| formula | space group | case | functional | remark | result | observed |
|---|---|---|---|---|---|---|
| monoclinic RhGaSe$_{3}$ | P2$_{1}$/m | - | r2SCAN+D3(BJ) | - | formation energy per atom -0.54 eV atom⁻¹ | - |
| SrLa2O4 | Cmcm | H substituting for O (next to 2 La and 2 Sr), 1 in 16 | r2SCAN meta-GGA | - | a 3.528 Å; unit cell dimension b 11.95 Å; cell length c 11.50 Å; average distance from the impurity site to the 4 nearest atoms 2.516 Å; lattice volume change on a per-atom basis -0.291 % | - |
| tetragonal IrRh$_{2}$(001) surface | I4$_{1}$/amd | film 5.7 angstroms in thickness | PET-MAD-S 1.6 (machine-learned potential) | - | surface energy 2.91 J/m² | - |
| tetragonal GaSb (gallium antimonide) | I$\bar{4}$m2 | (100) surface, film 8.2 angstroms in thickness | HSE06 hybrid DFT | - | calculated bandgap 0.00 eV | bulk GaSb (sphalerite, F-43m): band gap = 0.68 eV (298 K) |
| BaPdSbO6 | P312 | neutral Pd self-interstitial, 27-atom supercell | HSE03 | - | density of states within about 0.4 eV of the Fermi energy 0.100 states/eV per atom | - |
| triclinic MgSc$_{2}$VO$_{6}$ | P1 | neutral vanadium self-interstitial, supercell size: 30 atoms, reference: pure elements | DFT (PBEsol) | - | defect formation enthalpy ΔH$_{f}$ 0.40 eV | - |
| hexagonal Cd$_{2}$HgS$_{3}$ | P6$_{3}$mc | In substitutional on Cd (site 2 of 2), 1-in-12 replacement | HLE17 | - | calculated widest band gap in the vicinity of the Fermi level 1.135 eV; calculated occupied-unoccupied gap 0.000 eV | - |
| tetragonal CaScSe$_{2}$(100) surface | P4/nmm | film 6.0 angstroms in thickness | vdW-DF3-opt2 | - | work function 3.34 eV | - |
| orthorhombic Zn$_{2}$CdS$_{2}$Se | Cmc2$_{1}$ | - | r2SCAN meta-GGA | - | formation energy per atom -0.88 eV atom⁻¹ | - |
| altaite (lead telluride) | - | Re substitutional on Pb, doped with 12.5% rhenium | r2SCAN+SOC | doubtful: the moment doesn't fit the electron count, so bands are partly filled on this k-mesh | total magnetic moment per cell 0.801 Bohr magnetons; largest local magnetic moment (spin contribution) 0.666 Bohr magnetons; maximum absolute local orbital moment 0.092 Bohr magnetons | - |
| trigonal NiSe$_{2}$ (nickel diselenide) | P$\bar{3}$m1 | 2D sheet, 5 monolayers | HISS | - | calculated bandgap 0.00 eV | - |
| Ba2SiGeTe6 | P1 | - | MS0 | - | average electron effective mass 0.61 m_0 | - |
| VSe2 | P63/mmc | neutral V vacancy (site 1 of 2), 36-atom cell | PBEsol+DMFT | - | maximum dynamically screened moment of a d shell in the paramagnetic state 0.636 Bohr magnetons; largest instantaneous d-shell moment m$_{inst}$ 1.929 Bohr magnetons | - |
| monoclinic Mg$_{2}$SbAsTe$_{4}$Br$_{2}$ | Cm | - | AM05 | - | calculated bandgap 1.15 eV | - |
| tetragonal Zr$_{2}$Sn | I4/mcm | neutral B at an interstitial site, 24-atom cell, Zr-rich growth conditions | DFT-LDA | doubtful: it includes the strain energy of another functional's geometry | defect formation enthalpy ΔH$_{f}$ 0.70 eV | - |
| monoclinic Cu$_{2}$NiSnO$_{4}$ | P2/m | Mg substitutional on Cu (site 1 of 2), 1-in-8 replacement | r2SCAN meta-GGA | doubtful: the moment doesn't fit the electron count, so bands are partly filled on this k-mesh | total magnetic moment per cell 7.833 Bohr magnetons; largest local magnetic moment (spin contribution) 1.660 Bohr magnetons | - |